Simulation summary

2H polytype of MoTe₂ (P63/mmc) with nitrogen replacing 6.25% of the tellurium (1.6×10²¹ dopant atoms per cm³), bulk layered material, ordered neutral dopants, lattice constants fixed at pristine r2SCAN+rVV10 values, SOC neglected by r2SCAN on r2SCAN+rVV10 geometries (remark: not checked against measurements) => E_K − E_c in the undoped host 0.139 eV, energy of the K valence-band valley below the valence-band maximum in the undoped host 0.071 eV
amorphous SiO₂ with a surface F coverage of 4.1 nm⁻², etch step (*O)2SiF2 + CF3(g) → (*O)SiF2• + *OCF3 (CF3• breaking the Si-O back bond, from the O side), site starting with two Si–F bonds (1.56, 1.58 Å) and two Si–O bonds (1.60, 1.61 Å) on one Si, rupture of the 1.61 Å bond, 1.45 nm² per cell by HSE06-D3(BJ)//r2SCAN+rVV10 with a ωB97M-V cluster correction (remark: not checked against measurements; one patch of a glass that a learned potential made; one site of one small amorphous model; the surface is metastable, as it has a lower form) => initial-state adsorption energy E_ad (negative for binding) -0.21 eV, product energy minus the sum of the isolated reactant energies 1.87 eV
Mo3Al (space group Pm-3n), Ta on Mo's site, rich limits set by the pure elements or spontaneous vacancies, ignoring other compounds by RPBE on r2SCAN geometries (remark: not checked against measurements) => dissolution energy of Ta from bulk Ta (Mo-rich) -0.10 eV, dissolution energy of Ta from bulk Ta (Al-rich) -0.41 eV
IrSi (space group Pnma), Fe on Ir's site by DFT-r2SCAN (remark: not checked against measurements) => solution energy of Fe relative to bulk Fe and bulk Ir 0.84 eV
Mn diffusion along the Σ13 (431)[-111] symmetric tilt grain boundary in fcc Cu by RPBE (remark: the same calculation in r2SCAN missed its lab check) => activation enthalpy of diffusion in the [1̄11] direction, including any defect formation enthalpy 1.33 eV, activation enthalpy of diffusion in the [25̄7] direction, including any defect formation enthalpy 1.33 eV
Al₂SbAs (space group No. 115), strontium on the aluminum site, ordered alloy by r2SCAN+rVV10 with HSE06 band edges (remark: this method missed its lab check on levels) => E_ZPL (electron capture, initial charge 0) 0.82 eV
La₂Si₂O₇ in non-crystalline form, one N2 molecule, solute at rest in its lowest-energy site in one amorphous cell, centred 2.59 Å from the nearest atom of the solute-free host, minimum solute–host separation r(N–O) = 2.62 Å by r2SCAN+rVV10 (remark: a learned potential made the glass; a lower site may be missing) => harmonic wavenumber ν̃ of the highest-frequency guest mode in a rigid glass matrix 2470 cm⁻¹, 2nd highest harmonic frequency of the guest (host atoms fixed) 220 cm⁻¹, 3rd highest harmonic normal-mode frequency of the gas species with the glass network fixed 200 cm⁻¹, guest harm. vib. freq. (4th highest, glass fixed) 180 cm⁻¹, guest harm. vib. freq. (5th highest, glass fixed) 160 cm⁻¹, guest harm. vib. freq. (6th highest, glass fixed) 100 cm⁻¹
HfSiO4 (space group I41/amd), N on O's site next to P on Si's site, charge +1, spin 1/2, about Cs symmetry, nucleus: Hf with 7 O at 2.11 to 2.42 Å and 1 N at 2.32 Å, 2.32 Å from the atom with the most spin by DFT-HSE06 => Voronoi spin population of the atom -0.010 electrons, p contribution to the site's PAW-sphere spin magnetisation -0.001 electrons, d contribution to the site's PAW-sphere spin magnetisation -0.010 electrons
a-InGaZnO₄ (6.9 OH/nm²), band of the rock of CH3 bonded to C (mixed with the rock of CH2 bonded to C and O; the 3rd highest in wavenumber of 3 such; 4 modes per cell) at the reacting site after the step O-H* + Si(OEt)4 → O-Si(OEt)3* + EtOH, cell area 1.2 nm² by r2SCAN+rVV10 (remark: one small patch, and a learned potential made the glass; the product may have lower forms) => relative contribution of the named vibration to the band 30 %
thermal ALD of NiAl on Al-terminated NiAl(100) from Ni(dmap)2, then Al(CH3CH(CH2)CH3)3, doses: 10 Pa for 2 s then 100 Pa for 10 s, with 5 s purges, dmap: 1-dimethylamino-2-propoxide by a mean-field microkinetic model on RPBE//rev-vdW-DF2 (worse than guessing on published processes) (remark: this model missed its lab check; growth from the precursor alone may be false; the precursor already loosens a ligand as it lands; the model has no sink for the precursor's carbon, so any that stays limits growth; saturation is unsure, as dense layers rebuild the surface; unlimited, CVD-like growth from an endless supply of gas, off the film's composition, with solid C favoured; the precursor alone deposits more if its residues can form a compound) => net Al GPC at 300 °C 0.12 atoms/nm², net Ni GPC at 300 °C 2200 atoms/nm²
beta-Ga2O3 (space group C2/m), Ti on Ga's site next to a vacancy of O, on the Ga site with 6 O neighbours at a mean 2.00 Å and the O site with 4 Ga neighbours at a mean 2.01 Å, net spin 1 μB at charge +2 and 0 μB at charge +1, in a metastable form at charge +1 by DFT-r2SCAN (remark: one charge is never the lowest (negative U); it has rearranged away from the named sites; the pair isn't bound at some charges; the host also self-traps holes; such energies were too low in their lab check) => vertical transition energy for radiative hole capture, initial charge state +1 0.48 eV
PtSSe on ZrS₂ with the S plane at the interface (S-Pt-Se upward), sliding from AbC AcB to AbC BaC stacking, stacking sequence read from the bottom up, capital letters denote anions, lattice-matched by strain by optB86b-vdW (remark: not checked against measurements) => lattice const. 3.639 Å, change in the electrostatic potential offset (upper vacuum plateau minus lower) -139.4 mV, switchable 2D polarisation (half the magnitude of the change in vertical dipole per unit area) 0.617 pC/m
β-Si3N4(0001) with 6.0 NH2 and 6.0 NH per nm², Cl atom (in Cl2H3N2Si; bonded to Si; one of 2 alike) of the adsorbed product of the step N-SiCl3* + N2H4 → N-SiCl2(NHNH2)* + HCl (earlier: SiCl4 binds at N-H and loses Cl as HCl), coverage 0.67 per nm² by r2SCAN+rVV10 (remark: the product may have lower forms) => d(Cl–Si) 2.07 Å, height h above the top non-H atom of the adsorbate-free slab 2.6 Å
monoclinic HfO2 (space group P21/c), C on O's site next to La on Hf's site, charge +3, at a 3-fold site of O, C1 symmetry by PBEsol at r2SCAN's lattice => ⟨d(C–O)⟩ over 2 O neighbors of the defect C 1.316 Å
short-circuited TiN(111)/Al₀.₆₇Sc₀.₃₃N(0001)/TiN(111) capacitor with a wurtzite film and Ti-terminated electrodes, 8 cation planes thick, ordered alloy with zigzag chains of the rarer cation, rock-salt TiN strained to fit the film, abrupt single-domain model, with 1 N removed and 1 O added for each outermost cation at its top interface, polarized away from the top interface by PBEsol on r2SCAN+rVV10 geometries (remark: not checked against measurements; the electrode is strained by up to 5.6%; includes any change in the interface's reconstruction) => energy change from the stoichiometric interface, relative to N₂ and O₂ at 0 K, uncorrected -1.80 eV per N replaced
ZrO2 (space group P21/c), baddeleyite structure, axes a < b < c, β = 99°, in tension along [001], other stresses relaxed by DFT-PBEsol (remark: the same calculation in r2SCAN missed its lab check; the functionals may not fail in the same way) => ideal tensile strength σ_ideal at the first Cauchy stress maximum 18.2 GPa
amorphous Nb2O5, one Kr atom, at one cell's lowest site, centred 2.72 Å from the nearest atom of the undisturbed glass, closest contact Kr to O 2.92 Å by r2SCAN+rVV10 (remark: not checked against measurements; a learned potential made the glass) => incorporation energy E_inc (free-gas reference, negative means bound) 0.30 eV, zero-point energy correction to the solution energy 0.02 eV
otherwise clean InP(110), reaction H* + H* → H2(g) (recombinative desorption) at two top atoms that face each other across a trough (In-H and P-H), 1.47 nm² cell by RPBE//r2SCAN+rVV10 (remark: r2SCAN+rVV10 missed its lab check on barriers) => activation barrier 0.66 eV, E_b,rev referenced to the adsorbed products 0.92 eV
CuAu-I ordered InGaAs₂ (space group No. 115), silver on the gallium site, ordered alloy, lowest-energy configuration for each charge state by DFT-HSE06 (remark: a charge isn't stable at this strain; not checked against measurements) => (-1/-2) charge transition level above the VBM at +2% biaxial strain in the (001) plane 0.580 eV
an antiparallel bilayer of CdI2-type ZnBr2 on ZrSe2 in AbC CbA stacking, sites lettered from the bottom, anions in capitals, strained to a common lattice by HSE06-D3(BJ) on r2SCAN+rVV10 geometries (remark: not checked against measurements) => ΔV (top vacuum − bottom vacuum) 81.0 mV
gas-phase abstraction Cu(hfac)(cod) + H → Cu(cyclo[CH2CH2CHCHCH2CHCHCH])(hfac) + H2, cod: 1,5-cyclooctadiene, hfac: hexafluoroacetylacetonate by r2SCAN-D4//ωB97X-D3(BJ) (remark: the same calculation in ωB97M-V missed its lab check on transition metals' reaction enthalpies) => ΔH of reaction at 298 K -91.1 kJ mol⁻¹
the reaction MoOCl4* → MoOCl3* + Cl* on Mo(321) precovered with 7.2 Cl per nm², 1.11 nm² cell by rev-vdW-DF2 (remark: the saddle has no imaginary mode on a rigid slab; the layer rearranges into a higher form than its reference, and a lower one may exist) => d_TS(Mo-Cl), breaking bond 3.36 Å, net QTAIM charge on the adsorbate in the transition state -2.03 e, ZPE correction to the forward barrier -0.03 eV
elementary step AlH(CH₃)I* → AlH(CH₃)* + I* on the Al/Cu-terminated η2-CuAl(001) surface, with cell axes ordered b < c < a by optB88-vdW//rev-vdW-DF2 (remark: the same calculation in rev-vdW-DF2 missed its lab check) => intrinsic activation energy of the surface step, from the adsorbed reactant 0.18 eV, E_TS relative to the gas-phase reactant -2.06 eV
gas-phase dissociative ionization e⁻ + MnCp(C2Me2)(CO) → MnCp(CO) + MeC≡CMe⁺ + 2 e⁻, C2Me2: 2-butyne by B2GP-PLYP-D3(BJ)//ωB97X-D3(BJ) (remark: not checked against measurements; a ground state's spin is unsure; spin-contaminated) => thermodynamic energy threshold E_thr at 0 K 10.69 eV